## orthorhombic TiSi (space group No. 65), [001] axis strained uniaxially by +1%
DFT (PBEsol) results
DOS near EF (about ±0.2 eV): 0.534 states/eV per atom
Fermi velocity averaged over the Fermi surface: 4.372 10⁵ m/s
E_strained − E_unstrained: 0.756 meV/atom
uniaxial stress (+ tensile, − compressive): 1.779 GPa